DFT results

bulk InF3 crystal (space group R-3c), etch reaction InF3(s) + 2 C2H6(g) → InF(C2H5)2(g) + 2 HF(g) by rev-vdW-DF2//r2SCAN+rVV10 (remark: only r2SCAN+rVV10 has a lab check's verdict) → overall reaction energy, normalised to the number of atoms removed 4.22 eV
F-terminated wurtzite ZnO(10-10) with 11.9 F/nm², reaction Zn* + 2 F* + 2 CF3COOH(g) → Zn vacancy + Zn(CF3COO)2(g) + 2 HF(g) at a top Zn atom (originally bonded to 4 F and 1 O), 1.34 nm² supercell by HSE06-D3(BJ)//r2SCAN+rVV10 (remark: r2SCAN+rVV10 missed its lab check on which materials etch; the surface is metastable, as it has a lower form) → overall reaction energy, normalised to the number of atoms removed 2.11 eV